Simulation summary

gas-phase dissociative electron attachment e⁻ + Te(vinyl) → Te + C2H3⁻; ωB97M-V//ωB97X-D3(BJ) (remark: not checked against measurements); 0 K thermochemical limit for the reaction: 1.96 eV
cleavage of the Si–Br bond in Si(SiH3)3–Br (a cluster model of halogen-etched silicon) by H3PO4 in aqueous solution, associative pathway, 3 additional explicit waters, etchant concentration 1 mol/L; PBE0-D3(BJ)/SMD//B3LYP-D4 (remark: this method missed its lab check; rough, as its top isn't a saddle); effective activation Gibbs energy at 25 °C (maximum rise above the lowest preceding minimum, reactants included): 54.2 kJ mol⁻¹; log10 of the pseudo-first-order Eyring rate constant per bond in s⁻¹ at 25 °C and 1 mol/L etchant: 3.3
aqueous complexation reaction [Pt(NH3)3(H2O)]2+ + NH3 = [Pt(NH3)4]2+ + H2O; ωB97M-V/SMD//B3LYP-D4 with 12 explicit outer waters (remark: this method missed its lab check; the method's mean absolute error on like measurements is 1.8 log units); binding constant expressed as log10 K at 25 °C: 10.1; Δ_rG° at 25 °C: -57.9 kJ mol⁻¹
clean W(110) surface, reaction Ru(tmm)(CO)3 → C7H5O3Ru* + H* (by C-H scission; Ru(tmm)(CO)3 = tricarbonyl(trimethylenemethane)ruthenium) at a full inhibitor layer of butanal (bound by butanal → C4H7O* + ½ H2; 4.0 per nm²), less one molecule per cell,, 1.48 nm² surface unit cell, gas-phase pressure of 10 Pa; transition-state theory on r²SCAN+rVV10 (remark: not checked against measurements; from a constrained structure, not a true saddle; no path to this product was searched; the inhibitors move aside, over an unknown barrier; the top may be a constrained point on the way into the layer; with estimated vibrations); log10 of the site-normalized net reaction rate in s⁻¹ at 150 °C, with competing channels neglected: -5.5; log10 of the site-normalized net reaction rate in s⁻¹ at 250 °C, with competing channels neglected: -5.2; log10 of the site-normalized net reaction rate in s⁻¹ at 350 °C, with competing channels neglected: -4.9
cubic CoSi2 (Fm-3m), free-standing [110] NW (diameter 0.87 nm), modeled as a periodic Co6Si12 cell of 18 atoms; r2SCAN (remark: not checked against measurements); energy per atom relative to the bulk crystal at 0 K: 0.809 eV atom⁻¹; excess energy per unit nominal surface area at 0 K: 2.26 J/m^2
In-Ga-Zn oxide (amorphous, 4:2:3 metal atomic ratio), In atom (neighbours O at 2.08, 2.12, 2.12, 2.18 and 2.22 Å; nearest metal In at 3.21 Å; 4.5 Å from the defect) at an O vacancy (charge +1; the missing O was bonded to 3 In; nearest metals In at 2.1 Å, In at 2.1 Å, In at 2.5 Å, Zn at 2.9 Å and In at 3.3 Å); LAK on r²SCAN geometries (remark: a learned potential made the glass; it may ionize in a larger cell; this form is never the stable one in HSE06); s contribution to the local spin moment in the PAW sphere: 0.006 electrons; p-orbital spin population in the atom's PAW sphere: 0.000 electrons; net spin of d character in the atom's projector augmented-wave sphere: 0.000 electrons
Pca2₁ ZrO2 with Mg on 3.12% and Ta on 6.25% of the cation sites, 0 GPa, Zr29Ta2MgO64 quasirandom supercell, single configuration; LDA (remark: not checked against measurements); unit-cell parameter a: 5.203 angstrom; cell parameter b: 5.000 angstrom; cell parameter c: 5.020 angstrom
Si(100)-2×1 surface saturated with H–Si–Si–OH dimers, all oriented the same way within a row, C atom (in C5H8O2; bonded to 2 C and O) of reacted acetylacetone (enol) (inserted into a surface Si-Si bond), adsorbate coverage of 0.85 per nm²; HSE06 ΔSCF on r²SCAN+rVV10 geometries (remark: not checked against measurements; other products may be lower); C 1s XPS chemical shift with respect to the C atom of gaseous acetylacetone that is bonded to O and 2 C and lies 1.31, 1.38 and 1.49 Å from its non-hydrogen neighbours: -2.29 eV
gaseous [ScBr3]2; PBE0-D3(BJ); shortest Sc-Br bond in the coordination sphere of the central atom: 2.408 angstrom; longest Sc-Br bond length, centre to ligand: 2.614 angstrom; IAO partial charge of the central Sc atom: 1.12 e; atoms-in-molecules (AIM) charge of the central Sc atom: 1.91 e; distance between the two central atoms: 3.660 angstrom
orthorhombic Zr5Rh2In4 (Pbam), geometry optimized at the r²SCAN level, axis convention c < a < b; LAK + Boltzmann transport with a constant relaxation time (remark: the same calculation in r2SCAN missed its lab check on Hall coefficients for a constant mean free path; so anisotropic that a polycrystal's value can lie far from the mean); ordinary Hall effect (OHE) coefficient in a weak a-axis magnetic field at 295 K (negative for electrons): -7.36 ×10⁻¹⁰ m³/C; ordinary Hall coefficient for B ∥ b and ω_cτ ≪ 1 at 295 K (R_H < 0 for electrons): -3.27 ×10⁻¹⁰ m³/C; ordinary weak-field Hall coefficient at 295 K with the field along the c axis (negative for electron-like carriers): -3.28 ×10⁻¹⁰ m³/C; low-field ordinary Hall constant at 295 K, averaged over field directions (positive if hole-like): -4.64 ×10⁻¹⁰ m³/C
aqueous conversion of [TaF(OH)5]⁻ (octahedral, singlet) to [TaOF(OH)3(H2O)]⁻ (octahedral, singlet), stoichiometry completed with H₂O(l); PBE0-D3(BJ)/SMD//B3LYP-D4 with no outer waters (remark: not checked against measurements); standard Gibbs free energy change at 25 °C: 0.8 kJ mol⁻¹
one He atom on free-standing monolayer 1H-WSe2 with two Se vacancies, one in each face and as close as they can be; r²SCAN+rVV10 (remark: bonds of the sheet break open); ΔE_ZPE from the free gas to the transition state for permeation: 0.091 eV
wurtzite GaN, Ga-site Mn next to a vacancy on the Ga sublattice, M_tot = 3 μ_B at q = -2, M_tot = 4 μ_B at q = -3; HISS (remark: this method missed its lab check); (2-/3-) triple acceptor level above the valence band: 2.37 eV; (2-/3-) triple acceptor level below the conduction band: 1.68 eV
cubic Mo (Im-3m), under (001)[100] shear, all other stress components relaxed; r2SCAN; minimum Mo–Mo distance at maximum stress among atoms that are neighbors in the unstrained crystal: 2.56 angstrom; largest separation of initially neighboring molybdenum atoms at the highest stress reached: 3.32 angstrom
S replacing Si at a (101) twin boundary in NiSi (MnP-type), 1.98 solute atoms/nm²; PBEsol + Landauer transport (remark: the same calculation in r2SCAN missed its lab check on pure metals' clean boundaries; a lower structure may exist; may not be converged); change in specific resistance relative to the clean grain boundary: -0.17 fΩ m²; area-specific resistance: 1.44 fΩ m²; mean electron reflection probability: 47.7 %; area-normalized Landauer conductance: 0.3309 ×10¹⁵ S/m²
reaction Rh(CH3C(O)CHC(CH2)O)(acac)2* → Rh(acac)2* + CH3C(O)CHC(CH2)O* on Rh(111), acac: acetylacetonate; rev-vdW-DF2 (remark: this method puts whole depositions too far uphill); energy of reaction with all species adsorbed separately: -0.39 eV
amorphous InGaZnO4 with a low mass density of 4.75 g cm⁻³, O atom (bonded to 2 Ga and 1 Zn at 1.83 to 1.94 Å), quenched sample no. 7, free of defects; HSE06 on r²SCAN geometries (remark: such values missed their lab check; a learned potential made the glass); C_Q (e²qQ/h) of ¹⁷O: 5.86 MHz
clean TiN (100) facet, reaction SiMe3(NEt2) → SiMe3* + NEt2* (SiMe3(NEt2) = (diethylamino)trimethylsilane), simulation cell cross-section 1.16 nm²; rev-vdW-DF2//r²SCAN+rVV10 (remark: r2SCAN+rVV10 missed its lab check on barriers); E_TS − E_IS, with the adsorbed state as initial state (IS): 1.42 eV; E_TS − E(separated reactants): 0.63 eV
ZnO (P63mc), I2 stacking fault on (0001), under 2% compressive biaxial strain in the plane, repeated every 48 Å; r2SCAN (remark: not checked against measurements); calculated BGN: 0.028 eV; ΔE_VBM (E_VBM minus that of the perfect crystal): 0.013 eV; conduction band offset relative to the perfect crystal (positive upward): -0.015 eV
gas-phase dissociation PdCp(OH) → PdCp + OH; B2GP-PLYP-D3(BJ)//ωB97X-D3(BJ) (remark: not checked against measurements; a ground state's spin is unsure; a structure keeps a stray imaginary mode); bond strength (BDE, 0 K): 2.70 eV
aqueous-phase scission of the Si-O linkage by F⁻ in the Si(CH3)(OH)2-OH cluster representing a low-κ organosilicate dielectric, associative pathway, 3 additional explicit waters, etchant concentration 1 mol/L; ωB97M-V/SMD//B3LYP-D4 (remark: this method missed its lab check; the change with temperature is unreliable); effective activation Gibbs energy at 80 °C (maximum rise above the lowest preceding minimum, reactants included): 96.0 kJ mol⁻¹; log10 of the pseudo-first-order Eyring rate constant per bond in s⁻¹ at 80 °C and 1 mol/L etchant: -1.3
amorphous SiO2 surface bearing 4.1 OH groups per nm², MoO2Cl2 adsorbed on a full inhibitor layer of dichlorodimethylsilane (bound by SiMe2Cl2 + H* → SiC2H6Cl* + HCl; 2.8 per nm²), less one molecule per cell,, simulation cell cross-section 1.45 nm²; transition-state theory on rev-vdW-DF2//r²SCAN+rVV10 (remark: not checked against measurements; one patch of a glass that a learned potential made; the slab has a lower form; with estimated vibrations); log10 of the rate coefficient for molecular desorption in s⁻¹ at 250 °C: 12.8
gas-phase protolysis Ir(EtCp)(chd) + CH3OH → Ir(CH3O)(chd) + EtCpH, EtCpH: 1-ethylcyclopentadiene, chd: 1,3-cyclohexadiene; transition-state theory with Eckart tunneling on ωB97M-V//ωB97X-D3(BJ) (remark: this method missed its lab check on rates; part of the path wasn't followed, so the barrier may be higher); base-10 logarithm of the high-pressure-limit probability of reaction per collision at 100 °C: -26.4; base-10 logarithm of the high-pressure-limit probability of reaction per collision at 200 °C: -22.0; base-10 logarithm of the high-pressure-limit probability of reaction per collision at 300 °C: -19.1; base-10 logarithm of the high-pressure-limit probability of reaction per collision at 400 °C: -17.0
monoclinic HfO2, space group P21/c, with Y on 3.12% and Ta on 3.12% of cation sites, 0 GPa, Hf30YTaO64 quasirandom supercell, single configuration; r²SCAN+rVV10; monoclinic cell angle: 99.2 deg; V/N_cation: 34.33 Å³
cubic CoSi (P213), isolated 1.31 nm thick (100) slab, at 300 K, transport along the better-conducting in-plane <100> axis, 24 atomic layers thick, two Co/Si surfaces each cut 0.87 Å above the adjacent Co/Si layer; r2SCAN (remark: not checked against measurements; magnetic here, unlike the bulk, perhaps spuriously; functionals differ widely on its moments); width-normalized ballistic conductance: 3.86 G₀/nm; ballistic conductance per unit cross-sectional area: 0.228 ×10¹⁵ S/m²; specific ballistic conductance (G/A) divided by its bulk value: 3.47; CRTA conductivity divided by the bulk value at identical τ: 3.93; relative contribution of the higher-conductance spin channel to the ballistic conductance: 50 %
HfO2/SiO2 on Si(001) (model 2), O atom (bonded to 1 Si at 1.60 Å and 1 Hf at 1.97 Å with an angle of 146°; 0.8 Å into the amorphous SiO2 from the SiO2/HfO2 interface nearest the channel's lower face) in a stack; HSE06 ΔSCF (remark: atoms' shifts narrowly missed their lab check; one small model of the interface); O 1s binding energy minus its mean inside the amorphous SiO2 on the top side of the channel: -1.70 eV
Ru (P63/mmc), Pd on Ru's site at the top of the slip by 1/3[1-100] on (0001); PBEsol on r²SCAN geometries (remark: not checked against measurements; the reference site may not be converged); E_seg at the site nearest the fault plane, negative for binding: -0.440 eV
isolated neutral P–Ir atom pair, state: lowest found, energy reference: free atoms; scalar-relativistic PBE0 (remark: not checked against measurements; lacks spin-orbit coupling, which matters here); interaction potential at an internuclear distance of 0.9 Å: 197.5 eV; interaction potential at an internuclear distance of 1 Å: 121.0 eV; interaction potential at an internuclear distance of 1.1 Å: 73.68 eV; interaction potential at an internuclear distance of 1.2 Å: 43.92 eV; interaction potential at an internuclear distance of 1.3 Å: 24.92 eV; interaction potential at an internuclear distance of 1.4 Å: 12.91 eV
reaction Zr(cyclo[CCHCHCHCH])(N(CH3)2)3* → Zr(N(CH3)2)3* + cyclo[CCHCHCHCH]* on Si-terminated ZrSi2(021) (axes c < a < b); harmonic transition-state theory on RPBE//rev-vdW-DF2; decadic logarithm of the forward rate coefficient in s⁻¹ at 200 °C: 0.7; decadic logarithm of the forward rate coefficient in s⁻¹ at 300 °C: 3.1; decadic logarithm of the forward rate coefficient in s⁻¹ at 400 °C: 4.8; log10 k_b (s⁻¹ per site, unit coverages) at 300 °C: 1.2
third intermediate in the aqueous cleavage of the Si-O bond of SiF3-OSi(OH)2F (a cluster model of SiO2) by HF with H3O⁺, 3 further explicit waters, etchant at 1 mol/L, its parts already together, associative path; at this point: adduct; B3LYP-D4/C-PCM; internuclear distance of the scissile Si–O bond to the leaving group: 1.959 angstrom
gas-phase dissociative ionization e⁻ + SiMeEt → SiEt⁺ + CH3 + 2 e⁻; r²SCAN-D4//ωB97X-D3(BJ) (remark: not checked against measurements); 0 K thermochemical limit for the reaction: 9.78 eV
added chlorine atom in amorphous TaN, not ZPE-corrected, mean across cells; PBEsol on rescaled r²SCAN geometries (remark: not checked against measurements; an unconverged hop may be higher; a most stable site has a host atom moved to another place, and a lower one may have been missed; the glass itself settled at a site, which makes this unsure; the glass itself settled at a saddle, which makes this unsure; leaves out a cell with no converged saddle; for H in metallic glasses such barriers are mostly above the measured ones; a learned potential made the glass); activation barrier for diffusion: 4.50 eV